First-principles data

Formula  Symmetry  Case  Functional  Remark  Result  observed
La4As3Se  P2/c  neutral As vacancy (site 1 of 3), 32-atom cell  hybrid DFT (HSE06)  -  electronic density of states near the Fermi level (within about 0.4 eV) 0.290 states/eV per atom  -
PtSSe  P3m1  -  rev-vdW-DF2  -  electronic density of states near the Fermi level (within about 0.4 eV) 0.223 states/eV per atom  -
orthorhombic BiCoO$_3$  #62  -  DFT (PBEsol)  -  E$_{form}$ -1.11 eV atom⁻¹  -
monoclinic MgHgZn$_2$Te$_3$Se  #8  -  DFT (r2SCAN)  -  E$_{form}$ -0.63 eV atom⁻¹  -
Ni4AgIn  F-43m  -  DFT (PBEsol)  not the ground state; doubtful  unit-cell edge length a 6.757 Å  -
triclinic Sn$_2$GeSi$_2$  #1  neutral Si monovacancy (V$_{\mathrm{Si}}$) (site 3 of 4), supercell size: 30 atoms, reference: pure elements  DFT (r2SCAN)  doubtful  formation energy E$_f$ 2.60 eV  -
tetragonal Au$_7$GaSn$_2$Sb$_2$  #139  neutral Ga on the Au site (Ga$_{\mathrm{Au}}$) (10-fold site), calculated in a cell of 24 atoms  DFT (r2SCAN)  -  electronic density of states near the Fermi level (within about 0.4 eV) 0.412 states/eV per atom  -
TaCo2Ni  P4/mmm  neutral Ni vacancy, 32-atom cell, from the pure elements  r2SCAN+rVV10  doubtful: it includes the strain energy of another functional's geometry  formation energy E$_f$ 2.71 eV  -
orthorhombic InAlS$_3$  #36  2D sheet, thickness of 2 layers  HSE06+D3  -  theoretical lowest direct band-gap energy E$_{dir}$ 3.293 eV  -
tetragonal GaAs  #136  -  DFT (r2SCAN)  -  E$_{form}$ -0.37 eV atom⁻¹  GaAs (F-43m): formation enthalpy -17 kcal/mol (298 K)
LaCoGe2  Cmcm  (001) surface, 8.4 Å film  DFT (r2SCAN)  -  electron work function 3.92 eV  -
rhombohedral Ge$_{13}$Si$_3$  #160  Pb-on-Ge substitution (Pb$_{\mathrm{Ge}}$) (site 9 of 13), 1 in every 39 substituted  DFT (r2SCAN)  -  ΔE$_{sub}$ 0.95 eV  -